At the WC level, Ni$_{3}$CoTaZr [No. 160] (remark: doubtful: it includes the strain energy of another functional's geometry) shows an enthalpy of formation of -0.3 eV atom⁻¹.

According to r2SCAN, Cd$_{3}$ZnSe$_{4}$ [No. 38] has an enthalpy of formation of -0.7 eV atom⁻¹.

According to PET-OMat-S (machine-learned potential), Sn$_{4}$Ti$_{6}$Hf [No. 166] has an enthalpy of formation of -0.4 eV atom⁻¹.

According to r2SCAN, Ag$_{3}$FrS$_{2}$ [No. 164] has an enthalpy of formation of -0.5 eV atom⁻¹.

According to r2SCAN, WV$_{2}$Si$_{2}$ [No. 127] has an enthalpy of formation of -0.4 eV atom⁻¹.

According to HSE06, Pd5Ag [Cmmm] (remark: doubtful: it includes the strain energy of another functional's geometry) has an enthalpy of formation of 0.0 eV atom⁻¹.

At the PET-OMAD-S (machine-learned potential) level, Zn$_{3}$Y$_{3}$InMg$_{2}$ [No. 38] shows an enthalpy of formation of -0.4 eV atom⁻¹.

At the PET-MAD-S 1.6 (machine-learned potential) level, Li$_{3}$FrS$_{2}$ [No. 164] (remark: doubtful: it relaxed to a cell whose proportions differ from the given one's by over 8%) shows an enthalpy of formation of -1.1 eV atom⁻¹.